Calculated properties

Nb₂Pd (space group I4/mcm, No. 140) was studied in DFT (r2SCAN) (remark: doubtful), where its electrical resistivity at 300 K equals 103 micro-ohm cm. Within DFT (r2SCAN), Zr₃PtCu₂Al₃ (space group P-62m, No. 189) is found to have an electrical resistivity at 300 K of 48 micro-ohm cm. TaNb2Mo5 (space group I4/mmm) (on the lattice of TaW2Mo5) was studied in DFT (PBEsol), where its electrical resistivity at 300 K equals 4 micro-ohm cm. Within DFT (PBEsol), TiPt₃ (space group I4/mmm, No. 139) is found to have an electrical resistivity at 300 K of 20 micro-ohm cm.